DFT results

[PBEsol] interstitial C at the Σ5 (310)[001] symmetric tilt grain boundary in CsCl-type NiAl, one solute atom per 0.78 nm² (remark: not checked against measurements): Rice-Wang ΔW_sep per solute, no solute migration to a better surface site after cleavage (< 0 embrittling) = 0.11 eV
[RPBE] B interstitial at the coincidence-site-lattice interface between RuAl(110) and Si-terminated 3C-SiC(111), area per solute 1.64 nm², supercell with 13:20 surface cells, rotation angle 16.1°, in-plane strains in SiC of 0.8% and -1.3% (remark: the same calculation in r2SCAN missed its lab check; an idealized interface, with no sites tried inside the SiC; a lower, rearranged form isn't counted; includes a transfer of charge that parted faces wouldn't have): free-surface minus interface segregation energy per solute atom (Rice-Wang, negative = embrittling), with the solute on the SiC fracture surface = -0.24 eV
[RPBE] P on the Sc site at the coincidence interface between Al3Sc(111) and O-terminated α-quartz SiO2(0001), area per solute 0.87 nm², supercell with 3:4 surface cells, rotation angle 30°, in-plane strains in SiO2 of 1.7% and 1.7% (remark: the same calculation in r2SCAN missed its lab check; an idealized interface, with no sites tried inside the SiO2; the partner has distorted; a lower structure may exist; the conductor would break within itself first; the fracture surfaces are metastable; the bare oxygen-rich face may have a lower form): free-surface minus interface segregation energy per solute atom (Rice-Wang, negative = embrittling), with the solute on the Al3Sc fracture surface = -0.12 eV
[r2SCAN] N impurity at the bcc-Mo Σ19(116)[1-10] STGB, solute concentration at the boundary of 1 atom/0.61 nm² (remark: only its sign was checked against measurements): Rice-Wang ΔW_sep per solute, no solute migration to a better surface site after cleavage (< 0 embrittling) = -0.48 eV, change in work of separation per area, solute retained at the site exposed by cleavage = -0.13 J/m²
[PBEsol] Sc at the Σ5 (210)[001] symmetric tilt grain boundary in fcc Ir, one solute atom per 0.83 nm² (remark: only its sign in r2SCAN was checked against measurements; the fracture surfaces are metastable): Rice-Wang ΔW_sep per solute, most favorable free-surface site on either side of the fracture (< 0 embrittling) = -0.79 eV
[RPBE] Mo at the coincidence interface between Ru(0001) and β-Si3N4(0001), area per solute 1.58 nm², supercell with 25:3 surface cells, rotation angle 30°, in-plane strains in Si3N4 of 2.6% and 2.6% (remark: the same calculation in r2SCAN missed its lab check; an idealized interface, with no sites tried inside the Si3N4; includes a transfer of charge that parted faces wouldn't have): free-surface minus interface segregation energy per solute atom (Rice-Wang, negative = embrittling), with the solute on the Si3N4 fracture surface = 2.65 eV
[RPBE] interstitial F at a Σ5 (310)[001] symmetric tilt grain boundary in C1-structured CoSi2, solute concentration at the boundary of 1 atom/0.89 nm² (remark: not checked against measurements; the fracture surfaces are metastable; the host has moments that may be an artifact): Rice-Wang ΔW_sep per solute, most favorable free-surface site on either side of the fracture (< 0 embrittling) = -2.30 eV
[r2SCAN] Si at the (10-12)[1-210] symmetric tilt grain boundary in hcp Ru, one solute atom per 0.69 nm² (remark: only its sign was checked against measurements): Rice-Wang ΔW_sep per solute, most favorable free-surface site on either side of the fracture (< 0 embrittling) = -0.59 eV, change in the Griffith work of interfacial separation due to the solute (most stable site on either fracture surface) = -0.14 J/m²
[r2SCAN] interstitial O at the coincidence interface of Al-terminated θ-CuAl2(001) with TiN(001), area per solute 0.72 nm², supercell with 1:4 surface cells, rotation angle 0°, in-plane strains in TiN of 0.3% and 0.3% (remark: this method missed its lab check; an idealized interface, with no sites tried inside the TiN): free-surface minus interface segregation energy per solute atom (Rice-Wang, negative = embrittling), with the solute on the TiN fracture surface = 1.02 eV, W_sep(segregated) − W_sep(clean) per unit area, solute on the TiN fracture surface = 0.23 J/m²
[RPBE] F segregant at the O-terminated Cu(111)/SiO2(0001) coincidence interface (SiO2 as α-quartz), area per solute 0.66 nm², supercell with 4:1 surface cells, rotation angle 0°, in-plane strains in SiO2 of 2.8% and 2.8% (remark: the same calculation in r2SCAN missed its lab check; an idealized interface, with no sites tried inside the SiO2; the fracture surfaces are metastable; the conductor would break within itself first; the bare oxygen-rich face may have a lower form): change in ideal work of separation per segregant atom, Rice-Wang thermodynamic model, segregant on the Cu fracture surface (negative if embrittling) = -1.07 eV
[r2SCAN] C at the coincidence interface of Al(111) with Al2-terminated α-Al2O3(0001), one solute atom per 0.83 nm², matched at 3:1 surface cells, rotated by 30°, Al2O3 strained by 2.8% and 2.8% (remark: this method missed its lab check; an idealized interface, with no sites tried inside the Al2O3; the interface's composition is only metastable; a lower, rearranged form isn't counted; the fracture surfaces are metastable; the conductor would break within itself first; the functionals rank two forms differently): free-surface minus interface segregation energy per solute atom (Rice-Wang, negative = embrittling), with the solute on the Al2O3 fracture surface = -0.06 eV, W_sep(segregated) − W_sep(clean) per unit area, solute on the Al2O3 fracture surface = -0.01 J/m²
[r2SCAN] Mn solute in the Σ19 (331)/[1-10] symmetrical tilt grain boundary of fcc Cu, solute concentration at the boundary of 1 atom/1.11 nm² (remark: only its sign was checked against measurements): Rice-Wang ΔW_sep per solute, most favorable free-surface site on either side of the fracture (< 0 embrittling) = 0.05 eV, change in the Griffith work of interfacial separation due to the solute (most stable site on either fracture surface) = 0.01 J/m²
[r2SCAN] Si substituting for Ni at the coincidence interface of NiAl(110) with Ru(0001), one solute atom per 0.93 nm², matched at 8:15 surface cells, rotated by 30°, Ru strained by -0.2% and -2.2% (remark: this method missed its lab check; an idealized interface, with no sites tried inside the Ru; the conductor would break within itself first): free-surface minus interface segregation energy per solute atom (Rice-Wang, negative = embrittling), with the solute on the NiAl fracture surface = 0.56 eV, W_sep(segregated) − W_sep(clean) per unit area, solute on the NiAl fracture surface = 0.10 J/m²
[PBEsol] S at the coincidence-site interface formed by joining Rh(111) to Ti(0001), one solute per 1.00 nm² of interface, lattice-matched at 16:13 surface cells with a 13.9° twist, mismatch strain of 1.6% and 1.6% taken up by Ti (remark: the same calculation in r2SCAN missed its lab check; an idealized interface, with no sites tried inside the Ti; a lower, rearranged form isn't counted; the conductor would break within itself first): change in ideal work of separation per segregant atom, Rice-Wang thermodynamic model, segregant on the Rh fracture surface (negative if embrittling) = -2.13 eV
[RPBE] Ru at the Ir(111)/TiN(111) coincidence interface with Ti-terminated TiN, area per solute 1.02 nm², supercell with 16:13 surface cells, rotation angle 13.9°, in-plane strains in TiN of 0.8% and 0.8% (remark: the same calculation in r2SCAN missed its lab check; an idealized interface, with no sites tried inside the TiN; the conductor would break within itself first): change in ideal work of separation per segregant atom, Rice-Wang thermodynamic model, segregant on the Ir fracture surface (negative if embrittling) = -0.12 eV
[r2SCAN] interstitial H at the coincidence interface of C54 TiSi2(001) with Si-terminated 3C-SiC(111), one solute atom per 0.59 nm², matched at 3:7 surface cells, rotated by 10.7°, SiC strained by 1.6% and 1%, with a the shortest axis and c the longest (remark: this method missed its lab check; an idealized interface, with no sites tried inside the SiC; includes a transfer of charge that parted faces wouldn't have): free-surface minus interface segregation energy per solute atom (Rice-Wang, negative = embrittling), with the solute on the SiC fracture surface = -1.78 eV, W_sep(segregated) − W_sep(clean) per unit area, solute on the SiC fracture surface = -0.48 J/m²
[RPBE] Ti at the coincidence interface of Mo(110) with bcc Ta(110), one solute atom per 0.63 nm², matched at 9:8 surface cells, rotated by 19.5°, Ta strained by 1.1% and 1.1% (remark: the same calculation in r2SCAN missed its lab check; an idealized interface, with no sites tried inside the Ta; an atom of the conductor has entered the other material): change in ideal work of separation per segregant atom, Rice-Wang thermodynamic model, segregant on the Mo fracture surface (negative if embrittling) = -0.21 eV
[RPBE+D4] atomic aluminum at the coherent boundary between (111)-oriented Cu and two-layer h-BN, area per solute 0.66 nm², supercell with 1:1 surface cells, rotation angle 0°, in-plane strains in BN of 0.7% and 0.7% (remark: the same calculation in r2SCAN missed its lab check; an idealized interface, with no sites tried inside the BN): change in ideal work of separation per segregant atom, Rice-Wang thermodynamic model, segregant on the Cu fracture surface (negative if embrittling) = -0.14 eV
[RPBE+D4] S substituting for Si at the coincidence interface of Pnma NiSi(010) with two sheets of graphene, 1 solute per 1.13 nm², 4:21 surface-cell coincidence, twist 12.6°, graphene strain 2.4% and 1% (remark: the same calculation in r2SCAN missed its lab check; an idealized interface, with no sites tried inside the graphene): free-surface minus interface segregation energy per solute atom (Rice-Wang, negative = embrittling), with the solute on the NiSi fracture surface = 0.05 eV
[PBEsol] interstitial F at the (211) twin boundary in θ-CuAl2, solute concentration at the boundary of 1 atom/0.74 nm² (remark: not checked against measurements): Rice-Wang ΔW_sep per solute, most favorable free-surface site on either side of the fracture (< 0 embrittling) = -1.02 eV
[r2SCAN] H at the Σ11 (113)[1-10] symmetric tilt grain boundary in fcc Al, one solute atom per 0.93 nm² (remark: only its sign was checked against measurements): Rice-Wang ΔW_sep per solute, most favorable free-surface site on either side of the fracture (< 0 embrittling) = -0.56 eV, change in the Griffith work of interfacial separation due to the solute (most stable site on either fracture surface) = -0.10 J/m²
[PBEsol] B at the Rh(111)/TiN(111) coincidence interface with N-terminated TiN, area per solute 1.00 nm², supercell with 16:13 surface cells, rotation angle 13.9°, in-plane strains in TiN of -0.4% and -0.4% (remark: the same calculation in r2SCAN missed its lab check; an idealized interface, with no sites tried inside the TiN): change in ideal work of separation per segregant atom, Rice-Wang thermodynamic model, segregant on the Rh fracture surface (negative if embrittling) = -0.10 eV
[PBEsol] S substituting for Ti at the coincidence interface of C54 TiSi2(001) with Ta-terminated WC-type TaN(0001), 1 solute per 1.38 nm², 7:19 surface-cell coincidence, twist 4.2°, TaN strain -1.2% and -1.8%, axes set so that a < b < c (remark: the same calculation in r2SCAN missed its lab check; an idealized interface, with no sites tried inside the TaN; the conductor would break within itself first): free-surface minus interface segregation energy per solute atom (Rice-Wang, negative = embrittling), with the solute on the TiSi2 fracture surface = -2.18 eV
[RPBE] interstitial O at a Σ5 (210)[001] symmetric tilt grain boundary in C1-structured NiSi2, solute concentration at the boundary of 1 atom/1.30 nm² (remark: not checked against measurements; the cut leaves faces that lie above the crystal's plain ones): Rice-Wang ΔW_sep per solute, no solute migration to a better surface site after cleavage (< 0 embrittling) = -0.45 eV
[RPBE] Co at the Ru(0001)/N-terminated WC-type TaN(0001) coincidence interface, area per solute 1.01 nm², supercell with 16:13 surface cells, rotation angle 13.9°, in-plane strains in TaN of 2.2% and 2.2% (remark: the same calculation in r2SCAN missed its lab check; an idealized interface, with no sites tried inside the TaN; the fracture surfaces are metastable): free-surface minus interface segregation energy per solute atom (Rice-Wang, negative = embrittling), with the solute on the TaN fracture surface = 0.23 eV
[PBEsol] Re at the coincidence interface of Mo(110) with N-terminated WC-type TaN(0001), one solute atom per 1.05 nm², matched at 15:14 surface cells, rotated by 0.4°, TaN strained by 1.4% and -0.7% (remark: the same calculation in r2SCAN missed its lab check; an idealized interface, with no sites tried inside the TaN; the fracture surfaces are metastable): free-surface minus interface segregation energy per solute atom (Rice-Wang, negative = embrittling), with the solute on the TaN fracture surface = 0.81 eV
[PBEsol] Mn at the Cu(111)/3C-SiC(111) coincidence interface with Si-terminated SiC, area per solute 0.72 nm², supercell with 13:9 surface cells, rotation angle 13.9°, in-plane strains in SiC of -1.4% and -1.4% (remark: the same calculation in r2SCAN missed its lab check; an idealized interface, with no sites tried inside the SiC; the conductor would break within itself first): change in ideal work of separation per segregant atom, Rice-Wang thermodynamic model, segregant on the Cu fracture surface (negative if embrittling) = 0.42 eV
[r2SCAN] S substituting for Co at the coincidence interface of B20 CoSi(001) with Ru(0001), one solute per 0.96 nm² of interface, lattice-matched at 5:15 surface cells with a 11.6° twist, mismatch strain of 2.5% and -1.4% taken up by Ru (remark: this method missed its lab check; an idealized interface, with no sites tried inside the Ru; the host has moments that may be an artifact; the interface was relaxed in a higher electronic state; the conductor would break within itself first): change in ideal work of separation per segregant atom, Rice-Wang thermodynamic model, segregant on the Ru fracture surface (negative if embrittling) = -3.29 eV, ΔW_sep (solute on the Ru fracture surface) = -0.55 J/m²
[RPBE] N at the Σ9 (221)[1-10] symmetric tilt grain boundary in fcc Rh, one solute atom per 0.87 nm² (remark: only its sign in r2SCAN was checked against measurements): Rice-Wang ΔW_sep per solute, no solute migration to a better surface site after cleavage (< 0 embrittling) = -1.13 eV
[RPBE] Cl substituting for Si at the coincidence interface of tetragonal WSi2(110) with Si-terminated 3C-SiC(111), area per solute 0.71 nm², supercell with 4:9 surface cells, rotation angle 0.2°, in-plane strains in SiC of -1.7% and -2.5% (remark: the same calculation in r2SCAN missed its lab check; an idealized interface, with no sites tried inside the SiC): free-surface minus interface segregation energy per solute atom (Rice-Wang, negative = embrittling), with the solute on the WSi2 fracture surface = -2.20 eV
[RPBE] Cu at the coincidence interface of Ru(0001) with O-terminated α-quartz SiO2(0001), one solute atom per 0.82 nm², matched at 13:4 surface cells, rotated by 13.9°, SiO2 strained by -0.9% and -0.9% (remark: the same calculation in r2SCAN missed its lab check; an idealized interface, with no sites tried inside the SiO2; the fracture surfaces are metastable; the bare oxygen-rich face may have a lower form): change in ideal work of separation per segregant atom, Rice-Wang thermodynamic model, segregant on the Ru fracture surface (negative if embrittling) = -0.10 eV
[RPBE] Mn_Mo at the (112)[1-10] symmetric tilt grain boundary in C11b MoSi2, solute concentration at the boundary of 1 atom/0.82 nm² (remark: not checked against measurements): Rice-Wang ΔW_sep per solute, most favorable free-surface site on either side of the fracture (< 0 embrittling) = -0.66 eV